Simulation summary

GGA-PBEsol gives MgZnO2 (P4/mmm, No. 123) an energy relative to the composition-weighted average of ZnO and MgO in their Fm-3m forms of -7.583 meV per atom, a Voigt–Reuss–Hill shear modulus of 105.4 GPa, a Young's modulus (Voigt–Reuss–Hill average) of 264.0 GPa, a VRH Poisson's ratio of 0.252, a polycrystalline longitudinal elastic wave velocity v_l of 7.749 km/s and a polycrystalline shear wave velocity of 4.462 km/s.
GGA-PBEsol predicts that Mg5Zn3O8 (I4/mmm, No. 139) has an energy relative to the composition-weighted average of ZnO and MgO in their Fm-3m forms of -7.175 meV per atom.
PBEsol+D3(BJ) gives Mg3ZnO4 (Pm-3m) an energy relative to the composition-weighted average of ZnO and MgO in their Fm-3m forms of -16.34 meV per atom.